DFT results

In4AlAsSb4 (space group P1), Mg replacing In (MgIn) (site 2 of 4), 1/12 substitution by HSE06 hybrid DFT → calculated widest gap near the Fermi level 0.393 eV, calculated gap between filled and empty levels 0.000 eV
Y2Ge2O7 (yttrium pyrogermanate) (space group P43212) by r2SCAN meta-GGA → elastic constant C44 42.51 GPa, Poisson's ratio (Hill average) 0.318, longitudinal speed of sound in a polycrystal 6.754 km/s, transverse speed of sound in a polycrystal 3.488 km/s, elastic Debye temperature 493.2 K
Tl2ZnF4(100) surface (space group I4/mmm), 10.3 Å thick layer by r2SCAN meta-GGA → ionization energy 6.32 eV
Zr2TaNb3N2 (space group Imma) by PET-OMat-S (machine-learned potential) → bulk modulus 188 GPa
GaCl (gallium monochloride) (space group C2/m), 2D slab, 1 ML by r2SCAN+D4 → electron affinity 3.85 eV
W4Mo2C3 (space group Cm) by r2SCAN meta-GGA → shortest distance between two atoms 2.093 Å
TiIrGe(11-20) surface (space group P-6m2), 8.5 Å thick layer by DFT (PBEsol) → surface energy 2.24 J/m2
InCu3O2 (space group Pccm), neutral O-site vacancy (VO), 24-atom host supercell, chemical potentials taken from the elemental phases by SOGGA11 (remark: doubtful: it includes the strain energy of another functional's geometry) → defect formation energy 1.34 eV
SrPt2GaGe (space group P4/nmm) by DFT (PBEsol) → bulk modulus 106 GPa
In2Ga2B4As5P3 (space group P1) by MACE-MPA-0+D3(BJ) (machine-learned potential) → shear modulus (Hill average) 33.45 GPa, Young's modulus (Hill average) 88.42 GPa, highest zone-centre vibration of the computed cell 477.3 cm⁻¹, energy of mixing from InGaB2As4 and InGaB2P4 in the Cm structure -1.551 meV/atom, Poisson's ratio (Hill average) 0.322, Vickers hardness (empirical estimate) 5.052 GPa
NbV2Ga2(001) surface (space group C2/m), 14.5 Å thick layer by r2SCAN-L (remark: doubtful: the cells may be in different spin or electronic states, so their differences needn't come from the stated change) → work function 3.47 eV
Y2IrNi(100) surface (space group P21/m), 5.2 Å thick layer by r2SCAN meta-GGA → work function 2.76 eV
W2Mo4C5Si (space group P3m1) by optB88-vdW → density of states within about 0.4 eV of the Fermi level 0.349 states/eV per atom
K2BaCuN6O12 (space group Fmmm), neutral Ba on the K site (BaK), 44 atoms/cell by r2SCAN meta-GGA → calculated widest gap near the Fermi level 0.922 eV, calculated gap between filled and empty levels 0.000 eV
Ti3VC3 (space group Cmcm) by vdW-DF-cx → density of states within about 0.4 eV of the Fermi level 0.463 states/eV per atom
Ni6Zn2N (space group P4/mmm), In replacing Zn (InZn), 1/8 substitution by vdW-DF3-opt1 → density of states within about 0.4 eV of the Fermi level 0.749 states/eV per atom